DFT results

We ran r²SCAN on BaCu2Te2 (I4/mmm) and found that its density is 6.67 g/cm³, its energy above competing phases is 69 meV/atom and its cohesive energy is 3.69 eV/atom. When Fe2Mo2O5F3 (Amm2) is calculated with r²SCAN+U, the largest atomic moment is 3.35 μB, the magnetisation is 0.00 T and the lead of parallel spins over the best other order is -31 meV per magnetic atom.